Computed values

crystal, symmetry, case, theory, remark, ²⁷Al isotropic hyperfine coupling constant [MHz], axial part b of the aluminum-27 hyperfine interaction (A∥ = A_iso + 2b) [MHz]
wurtzite AlN, P63mc, "Li on Al's site next to Ti on Al's site, charge 0, spin 1/2, about Cs symmetry, nucleus: Al with 4 N at 1.87 to 1.90 Å, 1.89 Å from the atom with the most spin", PBEsol on HSE06 geometries, the isotropic part lacks core polarization, -19.4, 0.90